Calculated properties

compound & symmetry & system & method & remark & result \\
\hline
intermetallic CuRh$_2$ & No. 139 & - & r²SCAN & - & ρ$_{ab}$ (phonon-limited, 300 K) 14.48 μΩ cm; ρ$_{ph}$(300 K) along c 14.15 μΩ cm; electron-phonon coupling constant λ 0.479; electron mean free path λ (300 K) 4.424 nm \\
Al2MgSeSTe2 & P1 & - & LDA & doubtful: it includes the strain energy of another functional's geometry & formation energy -0.80 eV per atom \\
Ba2AlSi3 & Imm2 & - & PET-OMat-S (machine-learned potential) & - & cell volume per atom 26.5 A^3/atom \\
magnesium molybdenum nitride (MgMoN$_2$) & No. 194 & +4.5% biaxial strain in the (10-10) plane & HSE06 & without LO-TO splitting & ω$_{max}$(Γ) 762 cm^-1 \\